DFT results

1. PtNi4CuAl4 (Amm2): PBEsol bulk modulus 183 GPa
2. Cr2MoNbC2 (P4mm, tetragonal): PBEsol bulk modulus 288 GPa
3. Ca8AuBi5 (I-4): PBEsol bulk modulus 37 GPa
4. Al2B4SbPAs4 (Cm, monoclinic): HSE06 bulk modulus 109 GPa
5. InAgIrMg (F-43m, cubic): PBEsol bulk modulus 131 GPa
6. NbTaN (P21/m, monoclinic): PET-OMAD-S (machine-learned potential) bulk modulus 245 GPa
7. ordered ZrTe0.5Se0.5 (Amm2, orthorhombic): PET-OMat-S (machine-learned potential) bulk modulus 96 GPa
8. SrWO4 (P2/c): PBEsol bulk modulus 88 GPa; vs experiment: SrWO4 (I41/a): bulk modulus = 64 GPa
9. Al3NiPt2Ti3 (P-62m, hexagonal): PET-OMat-S (machine-learned potential) bulk modulus 146 GPa
10. Ta7Se12 (C2/m, monoclinic): rVV10 bulk modulus 61 GPa
11. La2PdPtSi2 (Pc): MACE-MPA-0 (machine-learned potential) bulk modulus 81 GPa
12. ScSiGeTaO8 (I-4m2, tetragonal): SevenNet-0+D3(BJ) (machine-learned potential) bulk modulus 215 GPa
13. CoCaNaH6 (F-43m, cubic): SevenNet-0 (machine-learned potential) bulk modulus 36 GPa
14. Hf4TeSe3H4I4 (R3m, rhombohedral): MACE-MPA-0+D3(BJ) (machine-learned potential) bulk modulus 40 GPa
15. Cu2PtY3CdMg2 (Amm2, orthorhombic): PET-OMat-S (machine-learned potential) bulk modulus 66 GPa
16. yttrium disulfide (P-1, triclinic): HSE06 bulk modulus 75 GPa